With AM05, we obtain for ordered Li3P0.5As0.5 [P-6m2, no. 187] (+3% biaxial strain in the (10-10) plane) a me* of 0.30 mₑ.

With PBEsol, we obtain for Hf2ZrSiO8 [Amm2] a me* of 1.18 mₑ.

Calculations on the tantalum niobium selenide Ta2Nb4Se15 [Cm, no. 8] with rSCAN (remark: doubtful: the gap is so narrow that the bands may be inverted) yield a me* of 0.59 mₑ.

Calculations on AlB3N4 [Imm2, no. 44] (at 0.5 GPa) with PBE+D3(BJ) yield a me* of 0.63 mₑ.

With PBE, we obtain for HgZn5Se2Te4 [P3m1, no. 156] a me* of 0.06 mₑ.

With RPBE, we obtain for Li4ZrTiSi2O10 [P4mm, no. 99] (+1.2% biaxial strain in the (001) plane) a me* of 2.12 mₑ.

Calculations on ordered Ge0.5Si0.5O2 [P21, no. 4] (on the lattice of SnSiO4) with PBE yield a me* of 0.64 mₑ.

With revTPSS, we obtain for Mg5Zn3S4Se4 [Cm] a me* of 0.20 mₑ.

With PBEsol, we obtain for K2La2SiC3O12 [Pm, no. 6] (+2.25% biaxial strain in the (001) plane) a me* of 0.97 mₑ.

With LDA, we obtain for α-aluminium hydride (-1% uniaxial strain along [0001]) a me* of 0.31 mₑ.

With PBE, we obtain for potassium triselenide [Cmc21, no. 36] a me* of 0.53 mₑ.

With PBE, we obtain for the magnesium calcium zinc oxide MgCaZnO3 [P3m1, no. 156] a me* of 0.30 mₑ.

With PBE, we obtain for titanium orthosilicate [Cmmm, no. 65] a me* of 0.83 mₑ.

With PBE, we obtain for the cesium bismuth tantalum chloride Cs4BiTaCl12 [R-3m, no. 166] (remark: doubtful: the result may have an error that comes from the set-up or the analysis) a me* of 5.03 mₑ.

With GFN1-xTB (tight binding), we obtain for ordered Zr0.25Ti0.75O2 [P2/m, no. 10] (-1.5% biaxial strain in the (100) plane) a me* of 1.56 mₑ.

Calculations on the barium zirconium tin oxide Ba2ZrSnO6 [Fm-3m, no. 225] (-1.5% uniaxial strain along [111]) with RPBE yield a me* of 0.45 mₑ.

With r²SCAN+D3(BJ), we obtain for H2SeO3 [P1] (at 4 GPa) a me* of 0.97 mₑ.

With PBE+D3(BJ), we obtain for gray selenium (Se) a me* of 0.10 mₑ.

With PBEsol, we obtain for cubic perovskite CsCdBr3 [Pm-3m] a me* of 0.14 mₑ.

With r²SCAN, we obtain for the scandium indium aluminum nitride Sc3InAl2N6 [C2, no. 5] (-1% uniaxial strain along [001]) a me* of 0.49 mₑ.

Calculations on Zr2TiGeO8 [Cm, no. 8] (+3% biaxial strain in the (100) plane, other dimensions held) with PBEsol yield a me* of 1.37 mₑ.

With LAK, we obtain for the yttrium aluminum nitride YAlN2 [P3m1, no. 156] a me* of 0.35 mₑ.

Calculations on Ba3SnTi2O9 [P4/mmm] with PBEsol yield a me* of 0.62 mₑ.

With PBE, we obtain for a 2D sheet of lead tetrafluoride a me* of 1.05 mₑ.